Simulation summary

gas-phase reaction Al(N(CH3)2)2(dmap) → Al(CH3N(CH2)CH2CH(CH3)O)(N(CH3)2) + HN(CH3)2, dmap: 1-dimethylamino-2-propoxide by ωB97M-V//PBE0-D3(BJ) (remark: not checked against measurements) → heat of reaction, ΔH, at 298 K 191.3 kJ mol⁻¹
2-atom Cu cluster on CH3-terminated Si(111), with one CH3 per top-layer Si atom, lowest form found, unreacted with the surface by rev-vdW-DF2 (remark: the same calculation in r2SCAN+rVV10 missed its lab check; may include a change of the surface itself) → formation energy per atom relative to the bulk metal 2.23 eV, binding energy per atom relative to free atoms (positive = bound) 1.37 eV
NbC [Fm-3m], Ru on C's site by optB86b-vdW on r²SCAN geometries (remark: not checked against measurements) → solution energy of Ru relative to bulk Ru and diamond 4.87 eV
gas-phase reaction WF6 + HOSiH2OSiH2OH → W(OSiH2OSiH2OH)F5 + HF, path: proton relay through the neighboring OH; second reactant: a molecular model of a pair of neighbouring silanols; surface modeled: silica by transition-state theory with Eckart tunneling on PW6B95-D3(BJ)//ωB97X-D3(BJ) (remark: not checked against measurements; the direct proton transfer may be lower) → base-10 logarithm of the limiting high-pressure rate constant k∞ in cm³ molecule⁻¹ s⁻¹ at 100 °C -24.2, base-10 logarithm of the limiting high-pressure rate constant k∞ in cm³ molecule⁻¹ s⁻¹ at 200 °C -22.7, base-10 logarithm of the limiting high-pressure rate constant k∞ in cm³ molecule⁻¹ s⁻¹ at 300 °C -21.7, base-10 logarithm of the limiting high-pressure rate constant k∞ in cm³ molecule⁻¹ s⁻¹ at 400 °C -20.9
YAG (Al5Y3O12) [Ia-3d], Ti-on-Al substitution, on the 16a site with 6 O neighbours at a mean 1.92 Å by HSE06 hybrid DFT → shortest Ti–O bond length, q = +1 1.95 angstrom, off-centre displacement of the Ti atom at charge +1 0.00 angstrom, shortest Ti–O bond length, q = 0 1.99 angstrom, off-centre displacement of the Ti atom at charge 0 0.00 angstrom, shortest Ti–O bond length, q = -1 2.11 angstrom, off-centre displacement of the Ti atom at charge -1 0.01 angstrom
a-InGaZnO (In:Ga:Zn = 1:3:6) with one O atom replaced by F, at an O site originally bonded to Zn at 1.97 Å, Zn at 1.97 Å, Zn at 1.98 Å, Zn at 2.07 Å, Fermi level at the conduction band minimum, against ½F2 and ½O2 by DD-PBE0 (remark: a learned potential made the glass; not checked against measurements; one site in one model; the ion has left its site, so it's more like an interstitial near a neutral vacancy) → defect formation energy E^f[X^q] for q = -1 -0.21 eV
wurtzite GaN [P63mc], Cu on Ga's site, charge +1, spin 3/2, about C3v symmetry, nucleus: N with 1 Cu at 1.96 Å and 3 Ga at 1.97 Å, 1.96 Å from the atom with the most spin by HSE06 hybrid DFT → integrated p spin density inside the atomic PAW sphere 0.301 electrons
α-quartz SiO2 [P3_221], Au-on-Si substitution, charge -2, spin 1/2, about C1 symmetry, nucleus: O with 1 Si at 1.57 Å and 1 Au at 1.97 Å, 1.97 Å from the atom with the most spin, the higher in isotropic coupling's size of 2 such by PBEsol on HSE06 geometries → isotropic hyperfine parameter a for ¹⁷O -8.71 MHz, ¹⁷O axial hyperfine parameter b with A∥ = a + 2b -9.46 MHz, quadrupolar coupling constant χ of oxygen-17 -4.85 MHz, spin-up minus spin-down electron count in the atom's Voronoi cell 0.062 electrons